Task: estimate the optB88-vdW//r2SCAN+rVV10 result for MoO2Br2 adsorbed on a full inhibitor layer of butanethiol (bound by BuSH → C4H9S* + ½ H2; 6.1 per nm²), less one molecule per cell, on clean W(110) surface (lateral cell area: 1.48 nm²) (remark: not checked against measurements; it binds more strongly between the inhibitors; the adsorbed precursor is ionized, so this holds only at about one per cell; the reference layer relaxed to a lower form).
Answer: non-dissociative adsorption energy (negative if bound) -1.13 eV

Task: estimate the transition-state theory on r2SCAN+rVV10 result for the reaction TiBr4 → TiBr3* + Br* at a full inhibitor layer of butanethiol (bound by BuSH → C4H9S* + ½ H2; 6.1 per nm²) on clean Cu(111) surface (surface cell area 1.48 nm², p = 10 Pa) (remark: not checked against measurements; an inhibitor lifts off the surface, over an unknown barrier; from a constrained structure, not a true saddle; includes a rearrangement of the surface; the inhibitors move aside, over an unknown barrier; the top may be a constrained point on the way into the layer; with estimated vibrations).
Answer: Arrhenius parameter E$_{a}$ for the rate constant from the adsorbed state at 400 °C 1.96 eV, lg(A/s⁻¹) for the forward reaction of the adsorbed reactant, T = 400 °C 12.2, decadic logarithm of the rate coefficient in s⁻¹ for reaction out of the adsorbed state at 400 °C -2.5 and decadic logarithm of the reaction probability per incident molecule at 400 °C -16.1

Task: estimate the transition-state theory on optB88-vdW//r2SCAN+rVV10 result for (cyclopentadienyl)tris(dimethylamido)hafnium adsorbed on Ru(0001), with a quarter layer of O in hcp hollows (2×2) (1.01 nm² cell) (remark: not checked against measurements; crowded by its periodic images; the adsorbed molecule has a nearly broken bond).
Answer: molecular desorption activation energy from the local Arrhenius slope at 250 °C 2.03 eV, base-10 logarithm of the rate constant for desorption of the intact molecule in s⁻¹ at 150 °C -0.4, base-10 logarithm of the rate constant for desorption of the intact molecule in s⁻¹ at 250 °C 4.2, base-10 logarithm of the rate constant for desorption of the intact molecule in s⁻¹ at 350 °C 7.4 and base-10 logarithm of the rate constant for desorption of the intact molecule in s⁻¹ at 450 °C 9.6

Q: What does rev-vdW-DF2//r2SCAN+rVV10 give for the reaction [C7H5O2]* + HfCl4 → Cl* + [C7H5O2]HfCl3 at a full inhibitor layer of benzoic acid (bound by PhCOOH + OH* → C7H5O2* + H2O; 3.4 per nm²) on amorphous SiO$_{2}$ with 4.1 OH/nm² (lateral cell area: 1.45 nm²) (remark: not checked against measurements; one patch of a glass that a learned potential made; the slab has a lower form)?
A: The reaction energy with the products still adsorbed, referenced to the separated reactants is -0.29 eV and the energy of the separated products relative to the separated reactants is 0.28 eV.

Q: What does optB88-vdW//r2SCAN+rVV10 give for the reaction Mn(EtCp)2 → C14H17Mn* + H* (by C-H scission, on the surface's metal atoms; Mn(EtCp)2 = bis(ethylcyclopentadienyl)manganese) on clean TiN(100) surface (lateral cell area: 1.16 nm²) (remark: not checked against measurements; the gas's spin state is unsure; the product is barely a minimum)?
A: The reaction energy with the products still adsorbed, referenced to the separated reactants is -2.19 eV.

Q: What does transition-state theory on optB88-vdW//r2SCAN+rVV10 give for the reaction O-H* + HfCpCl3 → O-HfCl3* + CpH (HfCpCl3 = trichloro(cyclopentadienyl)hafnium) at a full inhibitor layer of acetic acid (bound by AcOH + OH* → C2H3O2* + H2O; 6.7 per nm²), less one molecule per cell, on amorphous HfO2 with 6.7 OH per nm² (1.19 nm² cell, gas at 10 Pa) (remark: not checked against measurements; a surface atom is drawn up, over an unknown barrier; one patch of a glass that a learned potential made; with estimated vibrations)?
A: The log10(k$_{des}$/s⁻¹) of the gaseous product at 250 °C is 13.0.